Relaxed structures from a DFT study of the gas-phase protolysis TiBr3F + HF → TiBr2F2 + HBr

They can include metastable forms and fragments. Learned potentials proposed many of the starting structures.

A free molecule (3 Br, 1 F and 1 Ti atoms, singlet), relaxed in ωB97X-D3(BJ):
5
pbc="F F F"
Ti 0.044 -0.092 0.058
Br -1.144 1.254 1.506
Br -1.358 -0.845 -1.611
Br 1.765 1.126 -0.877
F 0.694 -1.442 0.924
